formula & symmetry & functional & result \\
\hline
Au3Sb2F18 & P21/c & HSE06 & calculated least direct gap 2.69 eV; calculated band gap with spin-orbit coupling 2.52 eV \\
Sn3GeTe4 & R3m & GW (G0W0@HSE06) & calculated least direct gap 0.40 eV; quasiparticle weight at valence top 0.77; quasiparticle weight at conduction bottom 0.78; calculated band gap with spin-orbit coupling 0.25 eV; calculated least direct gap with spin-orbit coupling 0.25 eV \\
MoO2Cl2·H2O & Pmn21 & HSE06 & calculated least direct gap 3.49 eV; calculated band gap with spin-orbit coupling 3.48 eV \\
Ga(PHS3)(SH) & P1 & HSE06 & calculated least direct gap 3.51 eV; calculated band gap with spin-orbit coupling 3.39 eV \\